First-principles data

* tBuNH2 adsorbed on bare Ir(111), intact molecule, surface coverage 0.98 nm^-2: vdW-DF2 shortest N(adsorbate)-Ir(surface) bond length 2.29 Å